First-principles data

bare, unpassivated (101) surface of the anatase polymorph of TiO2, Cl atom (bonded to Ti of the surface) of the adsorbed product of the step MoO2Cl* → MoO2* + Cl* (earlier: MoO2Cl2 dissociates at its bond to Cl), surface coverage 0.86 nm⁻²; r2SCAN ΔSCF on r2SCAN+rVV10 geometries (remark: not checked against measurements; the product may have lower forms); Cl 2p3/2 core-electron binding energy shift (ΔCEBE) relative to Cl bound to Mo in an isolated MoO2Cl2 molecule: -3.46 eV; Cl 2p3/2 binding-energy shift excluding final-state relaxation, relative to Cl bound to Mo in gaseous MoO2Cl2: -1.78 eV; final-state relaxation contribution to the Cl 2p3/2 chemical shift from chlorine bonded to molybdenum in the free MoO2Cl2 molecule: -1.68 eV
splitting of Al(CH3)2I* into co-products Al(CH3)I* and CH3* on the (111) face of molybdenum; rev-vdW-DF2 (remark: this method missed its lab check); ETS − EIS, with the adsorbed reactant as initial state: 0.49 eV; apparent activation barrier, referenced to the gas-phase reactant: -3.04 eV
W_n (n = 6) on an α-cristobalite SiO2(101) slab carrying 4.9 surface Si-CH3 units per nm², most favorable adsorption geometry found, cluster unreacted with the surface; rev-vdW-DF2 (remark: the same calculation in r2SCAN+rVV10 missed its lab check; rests on an intact structure that is metastable against reacting with the surface); binding energy per atom relative to isolated adatoms (positive = bound): 4.81 eV; E_detach (one atom to an isolated adatom): 6.18 eV; ΔE per atom relative to bulk metal: 3.62 eV; Eb = (E_slab + n E_atom − E_cluster/slab)/n: 5.11 eV; energy cost of dividing into two surface-bound clusters with 4 and 2 atoms: 7.27 eV; energy cost of dividing into two surface-bound clusters with 3 and 3 atoms: 7.51 eV
breaking of the Si-Si dimer bond of SiH-Si by HF2⁻ in aqueous solution (silicon modeled as a nine-atom Si(100) cage, terminated with H), extra explicit waters: 3, etchant: 1 M, mechanism: associative; PBE0-D3(BJ)/SMD//B3LYP-D4 (remark: this method missed its lab check); Gibbs free energy of the reactant complex relative to the separated reactants at 25 °C: 29.7 kJ/mol; relative Gibbs energy of TS1 (Si-F formation, 25 °C, separated reactants taken as zero): 78.3 kJ/mol; Gibbs free energy of the first intermediate (adduct) relative to the separated reactants at 25 °C: 66.7 kJ/mol; Gibbs free energy of the second intermediate (bond cleaved, new group on the central atom) relative to the separated reactants at 25 °C: 78.1 kJ/mol; free energy of the H-transfer transition state TS3 relative to the isolated reactants at 25 °C: 83.6 kJ/mol; relative Gibbs energy of the post-reaction complex (25 °C, separated reactants as zero): -23.3 kJ/mol
Ru (ruthenium) (space group P63/mmc), isotropic in-plane tensile strain, (0001) orientation, out-of-plane lattice spacing optimized; r²SCAN; stored elastic energy when biaxially strained by 0.8%: 3.5 meV/atom; stored elastic energy when biaxially strained by 2%: 21.5 meV/atom; stored elastic energy when biaxially strained by 4%: 80.6 meV/atom; stored elastic energy when biaxially strained by 6%: 168.3 meV/atom; stored elastic energy when biaxially strained by 8%: 276.0 meV/atom; stored elastic energy when biaxially strained by 10%: 396.2 meV/atom
insertion NbBr5(g) + SiCl2(g) → Nb(SiBrCl2)Br4(g); PBE0-D3(BJ)//ωB97X-D3(BJ) (remark: the same calculation in ωB97M-V missed its lab check on transition metals' reaction enthalpies); H(products) − H(reactants) at 298 K: -152.6 kJ/mol
gaseous ZnH(NH2), name: amidohydridozinc; binary-encounter-Bethe (BEB) theory on Hartree-Fock orbitals with an ωB97M-V threshold (remark: not checked against measurements); peak electron-impact total ionization cross section (TICS): 6.03 Å²; electron ionization (EI) cross-section peak energy: 80 eV
alpha-molybdenum disilicide; rev-vdW-DF2 (remark: not checked against measurements); formation free energy at 200 °C including harmonic vibrational contributions: -0.437 eV/atom; formation free energy at 300 °C including harmonic vibrational contributions: -0.435 eV/atom; formation free energy at 400 °C including harmonic vibrational contributions: -0.433 eV/atom
a-In–Ga–Zn–O with cation ratio In:Ga:Zn = 3:2:1, O atom (bonded to 2 Ga and 1 Zn; 3.55 Å from the defect) at interstitial H (charge -1; as a hydroxyl; nearest metals Ga at 2.4 Å, Zn at 2.6 Å, In at 2.7 Å, Ga at 2.8 Å and In at 2.9 Å); r²SCAN (remark: such values missed their lab check; a learned potential made the glass; it may ionize in a larger cell; metals trap two of the electrons, and in HSE06 such forms are almost never as stable as charge +1); electric quadrupole coupling constant C_Q of the O-17 nucleus: 4.13 MHz; quadrupolar asymmetry parameter ηQ: 0.83
aqueous conversion of [In(C3H7NO2)(OH)(H2O)4]²⁺ (octahedral, singlet, ligand bound by 1 carboxyl O, protonated at amine N) to [In(C3H6NO2)(H2O)4]²⁺ (octahedral, singlet, ligand bound by 1 amine N and 1 carboxyl O), balanced by liquid water; ligand, in any protonation state: β-alaninate; ωB97M-V/SMD//B3LYP-D4 with no outer waters (remark: not checked against measurements); standard free energy change ΔG° at 25 °C: -3.8 kJ/mol
interstitial O atom in a symmetric Pt(111)/amorphous ZrO2/Pt(111) structure, N = 9.9×10¹³ cm⁻², 1.1 Å from the electrode's outermost plane at interface 1; LAK (remark: one site in one model; run without spin; only its sign was checked against measurements); ΔSBH for electrons (positive = increase in effective work function): -0.01 eV
added Tl atom in a-InGaZnO4, charge state q = +1, electron chemical potential at midgap, average over the cells' most stable sites; DD-PBE0 on r2SCAN geometries (remark: not checked against measurements; a learned potential made the glass; charge or spin leaves the guest in some cells; an electronic state is unsure); solution energy relative to a free Tl atom: -2.43 eV
the intermediate in the aqueous oxidation of the Si-Ge bond of Si(GeH3)(OH)2-GeH3 (a cluster model of SiGe) by HOCl, 3 further explicit waters, etchant at 1 mol/L, multistep oxidation; at this point: adduct; B3LYP-D4/C-PCM; Si–Ge distance to the leaving group: 2.436 Å
nitrogen substituting for oxygen in amorphous InGaZnO4 with a low density of 4.75 g/cm³, Fermi level at the conduction band edge, reference states ½N2 and ½O2, oxygen site with original nearest neighbors Ga (1.83 Å) and In (2.10, 2.21 Å); r²SCAN (remark: a learned potential made the glass; not checked against measurements, and a related check on crystals missed; one site in one model); E_f (q = +1): 5.97 eV; E_f (q = -1): 4.28 eV
8-formula-unit CaTiO3 perovskite supercell with 2 Sn substituted for Ti, one SQS supercell relaxed to zero stress, P21 symmetry, pseudocubic a ≤ b ≤ c; GGA-PBEsol (remark: not checked against measurements); a-axis length: 3.837 Å; b-axis length: 3.840 Å; unit cell parameter c: 3.853 Å; unit-cell volume per formula unit (V/Z): 56.75 Å³; avg. ∠M–X–M (X = anion linking MX₆ octahedra): 151.4 deg; maximum absolute deviation of the lattice angles α, β, γ from 90°: 1.3 deg
H-covered Ge(110), reaction SiH3(g) + H* → SiH4(g) (abstraction by a radical) at a surface Ge atom, 1.36 nm² cell; RPBE//r2SCAN+rVV10 (remark: not checked against measurements); overall reaction energy, from separated reactants to separated products: -0.94 eV; E(adsorbed products) − E(separated reactants), before desorption: -0.86 eV; ΔE_des of the gaseous product: -0.08 eV
gaseous IrF3Cl⁻, triplet, anion of: chlorotrifluoroiridium; PBE0-D3(BJ)//ωB97X-D3(BJ) (remark: the singlet is spin-contaminated, so the true gap is probably about twice this); ΔE_elec(singlet − triplet): 0.36 eV
reaction RhCp(CO)2* → RhCp(CO)* + CO* on Al/Rh-terminated RhAl(110); optB88-vdW//rev-vdW-DF2 (remark: this method puts whole depositions too far uphill); reaction energy for separately adsorbed reactants and products: -0.70 eV
bare GaAs(110) surface, N atom (bonded to 2 C and Si, and to Ga of the surface) of intact adsorbed SiMe3(NMe2), surface coverage 0.74 nm⁻²; PBEsol ΔSCF on r2SCAN+rVV10 geometries (remark: its lab check passed, but had no case like this); binding energy Eb of the nitrogen 1s level with respect to the vacuum level of the surface without adsorbates (calibrated to one measured line): 404.52 eV
HfO2 (hafnium oxide) (space group Pca21), pair made of titanium at the hafnium position and an oxygen monovacancy (Ti_Hf–V_O), most favourable atomic arrangement for each defect charge; HSE (remark: the supercell may bias an open shell's anisotropy; not checked against measurements); change in defect formation energy at -1.5% volumetric strain under hydrostatic deformation, charge state +1, Fermi level at the VBM: -64 meV; change in defect formation energy at +1.5% volumetric strain under hydrostatic deformation, charge state +1, Fermi level at the VBM: 42 meV; change in defect formation energy at -2% biaxial strain in the (001) plane for charge state +1, with the Fermi level at the VBM: -40 meV; change in defect formation energy at +2% biaxial strain in the (001) plane for charge state +1, with the Fermi level at the VBM: -83 meV; formation energy change ΔE_form at the VBM for defect charge +1 (uniaxial stress ∥ [100], -1% strain): 1 meV; formation energy change ΔE_form at the VBM for defect charge +1 (uniaxial stress ∥ [100], +1% strain): -15 meV
amorphous In-Ga-O with In:Ga = 1:2, O atom (neighbours Ga at 1.80 Å (which has 4 O), Ga at 1.83 Å (4 O), In at 2.22 Å (4 O); 3.0 Å from the defect) at an O vacancy (charge 0; the missing O was bonded to 1 In and 3 Ga; nearest metals In at 1.8 Å, Ga at 1.9 Å, Ga at 2.3 Å, Ga at 2.3 Å and Ga at 3.2 Å); r²SCAN (remark: such values missed their lab check; a learned potential made the glass); electric quadrupole coupling constant C_Q of the O-17 nucleus: 4.90 MHz; quadrupolar asymmetry parameter ηQ: 0.41
clean TiN(100) versus amorphous Al2O3 with a surface OH density of 7.2 per nm², initial uptake of WF6 after the inhibitor acetic acid (100 Pa; a full layer wherever it stays), precursor pressure at the surface 10 Pa; transition-state theory on r2SCAN+rVV10 (no better than guessing on published processes) (remark: this method missed its lab check on sticking probabilities; first steps on ideal surfaces, not a film's selectivity; one patch of a glass that a learned potential made; the limits are for a further step that takes 1 s or no time; the slab has a lower form; this approach missed its lab check on selectivity; uptake on TiN(100) is rough); lower bound of log10 of the TiN(100)-to-Al2O3 uptake-rate ratio at 250 °C: 3.6; upper bound on log10(r_TiN(100)/r_Al2O3) at 250 °C: 17.0
Sn-alloyed polar Pca2₁ HfO2 with Sn on 3.12% of cation sites, 0 GPa, Hf31SnO64 quasirandom supercell, single configuration, single domain, 1-axis on the long axis, 3-axis on the polarization vector as defined from cubic fluorite; LDA (remark: not checked against measurements); piezoelectric tensor component e33: -1.53 C/m²; piezoelectric tensor component e31: -1.39 C/m²; piezoelectric tensor component e32: -1.38 C/m²; piezoelectric tensor component e15: -0.19 C/m²; piezoelectric tensor component e24: 0.68 C/m²
Pbcn GeO2 (001) slab model (α-PbO2 prototype, 5 cation layers, no substrate), Miller indices referred to a 4.3 × 5.3 × 4.8 Å cell, clean surface; LDA on r2SCAN+rVV10 geometries (remark: not checked against measurements); E_surf (mean of both faces): 1.56 J/m²; relative energy with respect to the bulk rutile phase (P42/mnm): 536.7 meV per cation; bulk transformation energy from rutile (P42/mnm) to the polymorph from which the slab was cut: 91.3 meV per cation; vacuum-level difference ΔE_vac between the two sides (absolute value): 0.00 eV